Calculations on CHCHC(CHC)CHC* + O* → CCHC(CHC)CHC* + OH* on Co(0001) with RPBE//rev-vdW-DF2 yield a reaction barrier referenced to the separately adsorbed reactants of 1.28 eV. With rev-vdW-DF2//r²SCAN+rVV10, we obtain for the reaction [C4H7O]* + Mo(PhEt)2 → [C4H7O]Mo(PhEt)* + PhEt (Mo(PhEt)2 = bis(ethylbenzene)molybdenum) at a full inhibitor layer of butanal (bound by butanal → C4H7O* + ½ H2; 5.6 per nm²) on clean TiN(100) (1.78 nm² cell) (remark: not checked against measurements; a higher saddle may lie on the way; from a constrained structure, not a true saddle) a ΔE‡ relative to the separated reactants of 4.35 eV.